DFT results

hydrogen impurity at the CSL Σ5 (310)[001] symmetric tilt boundary in fcc copper, one solute atom per 0.81 nm² by RPBE (remark: the same calculation in r2SCAN missed its lab check) → segregation energy from an interstitial site in bulk Cu (negative if bound) (most stable site) -0.19 eV